First-principles data

DFT (r2SCAN) predicts that hexagonal NbMoCo6 [P-6m2] has a real part of the dielectric function at 633 nm of 10 and an imaginary part of the relative permittivity at 633 nm of 50.
DFT (r2SCAN) gives orthorhombic AcPd2F8 [Immm] a real part of the dielectric function at 633 nm of 3.0 and an imaginary part of the relative permittivity at 633 nm of 0.30.